DFT results

Within r2SCAN, TiPd<sub>6</sub>In<sub>5</sub> in Cmmm, orthorhombic is found to have an interband ε2 (3 eV) of 9.7 and an interband ε2 (5 eV) of 7.3.
Within r2SCAN, Ag5Sb3 in Cmmm is found to have an interband ε2 (3 eV) of 11 and an interband ε2 (5 eV) of 5.4.
Within r2SCAN, CaMg2AgIn4 in R-3m is found to have an interband ε2 (0.5 eV) of 149, an interband ε2 (0.75 eV) of 105, an interband ε2 (1 eV) of 55, an interband ε2 (1.25 eV) of 34, an interband ε2 (1.5 eV) of 22 and an interband ε2 (2 eV) of 14.
Within r2SCAN, Ag<sub>15</sub>AuIn<sub>4</sub> in P4/mmm, tetragonal is found to have an interband ε2 (0.5 eV) of 64, an interband ε2 (0.75 eV) of 60, an interband ε2 (1 eV) of 32, an interband ε2 (1.25 eV) of 15, an interband ε2 (1.5 eV) of 11 and an interband ε2 (2 eV) of 5.8.
Within r2SCAN, La<sub>3</sub>Rh<sub>2</sub>Si<sub>4</sub> in C2/m, monoclinic is found to have an interband ε2 (3 eV) of 12 and an interband ε2 (5 eV) of 9.1.
Y<sub>5</sub>Sn<sub>2</sub>Ge<sub>2</sub> in Cmce, orthorhombic was studied in r2SCAN, where its interband ε2 (3 eV) equals 11 and its interband ε2 (5 eV) equals 9.0.
HfAgAu<sub>2</sub> in Fm-3m, cubic was studied in r2SCAN, where its interband ε2 (3 eV) equals 7.0 and its interband ε2 (5 eV) equals 10.
Within r2SCAN, Pd<sub>2</sub>CuAu<sub>3</sub>In<sub>3</sub> in P-62m, hexagonal is found to have an interband ε2 (0.5 eV) of 86, an interband ε2 (0.75 eV) of 105, an interband ε2 (1 eV) of 43, an interband ε2 (1.25 eV) of 25, an interband ε2 (1.5 eV) of 16 and an interband ε2 (2 eV) of 7.4.
Within r2SCAN, DyMgSn in I4/mmm is found to have an interband ε2 (3 eV) of 14 and an interband ε2 (5 eV) of 7.8.
Within r2SCAN+U, Ba<sub>2</sub>CuPtO<sub>6</sub> in P-3m1, trigonal is found to have an interband ε2 (3 eV) of 1.9 and an interband ε2 (5 eV) of 5.1.
Within r2SCAN, ScMoC<sub>2</sub> in R-3m, rhombohedral is found to have an interband ε2 (0.5 eV) of 13, an interband ε2 (0.75 eV) of 11, an interband ε2 (1 eV) of 16, an interband ε2 (1.25 eV) of 21, an interband ε2 (1.5 eV) of 16 and an interband ε2 (2 eV) of 19.
Within r2SCAN, Ti<sub>3</sub>Co<sub>4</sub>In in P4/mmm, tetragonal is found to have an interband ε2 (3 eV) of 26 and an interband ε2 (5 eV) of 9.2.